Simulation summary

cubic double perovskite Sr2AlNbO6
functional: r2SCAN with HSE06 band edges
remark: only lower bounds
p-type doping limit above the VBM: 1.05 eV
n-type pinning energy below the conduction band minimum: 0.11 eV

Ba2GaNbO6 (Fm-3m)
functional: r2SCAN with HSE06 band edges
p-type doping limit above the VBM: 1.86 eV
n-type pinning energy below the conduction band minimum: 0.80 eV

O12 P2 W1 Zr2 (Pbcn)
functional: r2SCAN with HSE06 band edges
p-type doping limit above the VBM: 1.70 eV
n-type pinning energy below the conduction band minimum: 1.00 eV